{"formula": "rubidium potassium phosphide RbK₂P", "sg": "No. 225", "xc": "r²SCAN+rVV10", "E_f [eV/atom]": -0.34}
{"formula": "sodium sulfate (Na₂SO₄)", "sg": "No. 5", "xc": "r2SCAN meta-GGA", "E_f [eV/atom]": -1.89, "measured": "Na2SO4 (Fddd): formation enthalpy -1384.5 kJ/mol (298 K)"}